formula, case, method, result
m-HfO2, "point defect Ir_i, charge +2, spin 1/2, about Ci symmetry, nucleus: Hf with 7 O at 2.02 to 2.29 Å, 4.73 Å from the atom with the most spin, mean of 2 alike", PBEsol on HSE06 geometries, spin density integrated over the atom's Voronoi cell 0.009 electrons
4H-SiC, "complex formed by a vanadium-on-silicon substitution and fluorine at an interstitial site, 4H polytype, charge -2, spin 1, on the hexagonal site of Si, about Cs symmetry, nucleus: Si with 4 C at 1.82 to 1.90 Å, 3.11 Å from the atom with the most spin, mean of 2 alike", hybrid DFT (HSE06), spin density integrated over the atom's Voronoi cell 0.005 electrons; l = 0 projected spin population in the atom's PAW sphere 0.003 electrons; integrated p spin density inside the atomic PAW sphere 0.003 electrons; d-orbital spin population in the atom's PAW sphere -0.001 electrons